Formula & Space group & System & Method & Remark & Result \\
\hline
Al2O3 & - & N migration by the interstitial mechanism, θ-phase, charge -1 & CCSD(T) embedded in RPA+ & this method missed its lab check & E$_m$ along [0 1 0] 1.02 eV \\
InP (indium(III) phosphide) & F-43m, No. 216 & manganese diffusing interstitially, zinc-blende, doubly positive, unpaired electrons: 5 & DFT-HSE06 & - & migration barrier for 3D percolation 0.98 eV \\
Ge & - & K migration by the interstitial mechanism, diamond-cubic, charge +1 & DFT-HSE06 & - & migration energy E$_m$ for 3D transport 1.42 eV \\
Si & - & Co migration by the interstitial mechanism, diamond-cubic, charge 0, unpaired electrons: 1 & RPA+ on HSE06's orbitals & - & migration energy E$_m$ for 3D transport 0.29 eV \\
Sc$_2$O$_3$ (scandia) & - & nitrogen–vacancy pair moving on the oxygen sublattice, bixbyite, singly positive & DFT-HSE06 & this method missed its lab check & migration energy E$_m$ for 3D transport 1.49 eV \\
HfZrO$_4$ (HZO) & Pc, No. 7 & nitrogen diffusing interstitially, ordered ferroelectric, triply positive & DFT-r2SCAN & - & E$_m$ along [1 -1 0] 0.94 eV; upper bound to the energy barrier for 2D migration in the (0 0 1) plane 1.01 eV; upper bound on the 3D migration barrier 1.07 eV \\
SiC (silicon carbide) & - & hafnium diffusing interstitially, 4H, net charge +4 & DFT-HSE06 & this method missed its lab check & migration barrier in the (0 0 1) plane 2.26 eV \\
lanthanum manganese silicide (LaMnSi$_2$) & Cmcm, No. 63 & vacancy-mediated silicon self-diffusion, path: the easiest & r2SCAN on a learned potential's paths & - & migration barrier E$_m$ 1.00 eV \\
AlAs & - & C migration by the interstitial mechanism, zinc-blende, charge -2 & RPA+ on HSE06's orbitals & - & migration energy E$_m$ for 3D transport 0.99 eV \\
W (tungsten) & Im-3m, No. 229 & magnesium–vacancy pair moving on the tungsten sublattice, bcc & DFT-r2SCAN & - & migration barrier for 3D percolation 1.93 eV; maximum E$_{saddle}$ among steps that move the dopant 0.68 eV; diffusivity activation energy E$_A$ 5.38 eV; monovacancy formation energy 3.67 eV; binding energy of the solute-vacancy pair (positive when bound) 0.22 eV \\
indium gallium arsenide (InGaAs$_2$) & P-4m2, No. 115 & copper diffusing interstitially, ordered zinc-blende, singly positive & DFT-HSE06 & The lowest form's or the saddle's largest moves, in the smaller cell and then in HSE06, add up to over 0.8 Å, so HSE06's value is less sure & migration barrier in the (0 0 1) plane 0.38 eV \\
BAs & - & Cl migration by the interstitial mechanism, zinc-blende, charge +1 & DFT-r2SCAN & this method missed its lab check & migration energy E$_m$ for 3D transport 1.65 eV \\